DFT results

formula & symmetry & case & functional & result & experiment \\
\hline
PdPtGeSi & Pm & -1.2% uniaxial strain along [001] & r²SCAN & N(E) within ~0.4 eV of EF 0.249 states/eV per atom; elastic strain energy 1.263 meV/atom; axial stress under uniaxial loading (tensile positive) -2.214 GPa & - \\
rutile VO2 & - & ferromagnetic (110) planes stacked antiferromagnetically & PBEsol & D_calc 4.803 g/cm3; average distance from each atom to its closest neighbor 1.897 angstrom & VO2 (tetragonal, P42/mnm): density = 4.65 g/cm³ (theoretical density) \\
HfS3 & - & sheet, +0.8% biaxial strain in its plane & PBE & electron affinity (EA) 4.90 eV & - \\
hexagonal TaAs & P6_3/mmc & - & PET-OMat-S (machine-learned potential) & mean atomic volume 17.5 Å³ per atom & - \\